[r²SCAN+rVV10] non-crystalline Si29.6Y5.1Al1.8O51.4N12.1 (remark: a learned potential made the glass): specific mass = 2.96 g/cm^3
[r²SCAN+rVV10] non-crystalline Hf29.4Si6.9O45.9N17.8 (remark: a learned potential made the glass): gravimetric density = 8.551 g/cm^3, elastic modulus = 157.671 GPa, average number of nearest neighbors per cation = 5.755, mean bond length ⟨d⟩ = 2.066 Å, formation energy per atom = -2.977 eV per atom
[r²SCAN+rVV10] non-crystalline Si-Ba-O (cation ratio Si:Ba = 91:9) (remark: a learned potential made the glass): specific mass = 2.62 g/cm^3
[r²SCAN+rVV10] amorphous Si67B33 oxide (remark: a learned potential made the glass): gravimetric density = 2.129 g/cm^3, elastic modulus = 51.213 GPa, average number of nearest neighbors per cation = 3.653, mean bond length ⟨d⟩ = 1.551 Å, formation energy per atom = -2.836 eV per atom
[r²SCAN+rVV10] non-crystalline Te-Sb-Ge (29 at.% Sb and 14 at.% Ge, balance Te) (remark: a learned potential made the glass): gravimetric density = 5.726 g/cm^3, elastic modulus = 22.231 GPa, average coordination number = 2.700, mean bond length ⟨d⟩ = 2.842 Å, formation energy per atom = 0.018 eV per atom
[r²SCAN+rVV10] non-crystalline Te-Sb (17 at.% Sb, balance Te) (remark: a learned potential made the glass): gravimetric density = 5.822 g/cm^3, elastic modulus = 20.294 GPa, average coordination number = 2.494, mean bond length ⟨d⟩ = 2.892 Å, formation energy per atom = 0.074 eV per atom
[r²SCAN+rVV10] amorphous Al65Si35 oxynitride with 50% N (remark: a learned potential made the glass): specific mass = 3.02 g/cm^3
[r²SCAN+rVV10] amorphous Sn72Si28 oxide (remark: a learned potential made the glass): gravimetric density = 5.171 g/cm^3, elastic modulus = 93.752 GPa, average number of nearest neighbors per cation = 5.200, mean bond length ⟨d⟩ = 1.966 Å, formation energy per atom = -2.022 eV per atom
[r²SCAN+rVV10] non-crystalline tin germanium tungsten oxide (Sn0.5Ge0.3W0.2O2.2) (remark: a learned potential made the glass): specific mass = 5.48 g/cm^3
[r²SCAN+rVV10] non-crystalline Sb-Ge-Te-Se (29 at.% Ge, 27 at.% Te and 13 at.% Se, balance Sb) (remark: a learned potential made the glass): gravimetric density = 5.601 g/cm^3, elastic modulus = 28.386 GPa, average coordination number = 2.987, mean bond length ⟨d⟩ = 2.709 Å, formation energy per atom = 0.027 eV per atom
[r²SCAN+rVV10] non-crystalline zinc gallium oxide (Zn0.66Ga0.34O1.17) (remark: a learned potential made the glass): gravimetric density = 5.333 g/cm^3, elastic modulus = 91.085 GPa, average number of nearest neighbors per cation = 4.241, mean bond length ⟨d⟩ = 1.949 Å, formation energy per atom = -1.711 eV per atom
[r²SCAN+rVV10] non-crystalline Ge-Te-Ag-S (31 at.% Te, 25 at.% Ag and 8 at.% S, balance Ge) (remark: a learned potential made the glass): gravimetric density = 6.223 g/cm^3, elastic modulus = 38.429 GPa, average coordination number = 4.283, mean bond length ⟨d⟩ = 2.719 Å, formation energy per atom = 0.032 eV per atom
[r²SCAN+rVV10] non-crystalline Zr-Al-La-O (cation ratio Zr:Al:La = 81:13:6) (remark: a learned potential made the glass): gravimetric density = 5.393 g/cm^3, elastic modulus = 140.255 GPa, average number of nearest neighbors per cation = 6.395, mean bond length ⟨d⟩ = 2.133 Å, formation energy per atom = -3.635 eV per atom
[r²SCAN+rVV10] non-crystalline Si21Al17.9O45.2N15.9 (remark: a learned potential made the glass): gravimetric density = 2.791 g/cm^3, elastic modulus = 140.535 GPa, average number of nearest neighbors per cation = 4.145, mean bond length ⟨d⟩ = 1.741 Å, formation energy per atom = -2.497 eV per atom
[r²SCAN+rVV10] amorphous Si82Al18 oxynitride with 74% N (remark: a learned potential made the glass): gravimetric density = 2.942 g/cm^3, elastic modulus = 204.988 GPa, average number of nearest neighbors per cation = 4.028, mean bond length ⟨d⟩ = 1.747 Å, formation energy per atom = -1.558 eV per atom
[a learned potential] non-crystalline silicon magnesium oxide (Si0.68Mg0.32O1.68): specific mass = 2.410 g/cm^3, number density n = 72.374 atoms/nm³, coordination number averaged over all cations = 4.191
[r²SCAN+rVV10] non-crystalline As-Se-Sb (35 at.% Se and 30 at.% Sb, balance As) (remark: a learned potential made the glass): gravimetric density = 5.245 g/cm^3, elastic modulus = 24.406 GPa, average coordination number = 2.707, mean bond length ⟨d⟩ = 2.607 Å, formation energy per atom = -0.032 eV per atom
[r²SCAN+rVV10] amorphous Hf62Si38 oxynitride with 50% N (remark: a learned potential made the glass): specific mass = 7.36 g/cm^3
[r²SCAN+rVV10] amorphous La47Hf30Al23 oxide (remark: a learned potential made the glass): gravimetric density = 6.654 g/cm^3, elastic modulus = 99.899 GPa, average number of nearest neighbors per cation = 6.166, mean bond length ⟨d⟩ = 2.266 Å, formation energy per atom = -3.649 eV per atom
[r²SCAN+rVV10] non-crystalline zinc zirconium oxide (Zn0.7Zr0.3O1.3) (remark: a learned potential made the glass): gravimetric density = 5.504 g/cm^3, elastic modulus = 106.724 GPa, average number of nearest neighbors per cation = 4.800, mean bond length ⟨d⟩ = 2.038 Å, formation energy per atom = -2.347 eV per atom
[r²SCAN+rVV10] non-crystalline hafnium lanthanum scandium oxide (Hf0.41La0.37Sc0.22O1.705) (remark: a learned potential made the glass): gravimetric density = 7.061 g/cm^3, elastic modulus = 111.680 GPa, average number of nearest neighbors per cation = 6.417, mean bond length ⟨d⟩ = 2.260 Å, formation energy per atom = -3.767 eV per atom
[r²SCAN+rVV10] non-crystalline lanthanum strontium zirconium titanium oxide (La0.56Sr0.19Zr0.17Ti0.08O1.53) (remark: a learned potential made the glass): specific mass = 5.64 g/cm^3
[r²SCAN+rVV10] non-crystalline aluminum hafnium oxide (Al0.74Hf0.26O1.63) (remark: a learned potential made the glass): specific mass = 5.21 g/cm^3
[r²SCAN+rVV10] non-crystalline IZO (In:Zn = 78:22) (remark: a learned potential made the glass): gravimetric density = 6.697 g/cm^3, elastic modulus = 110.025 GPa, average number of nearest neighbors per cation = 5.317, mean bond length ⟨d⟩ = 2.132 Å, formation energy per atom = -1.740 eV per atom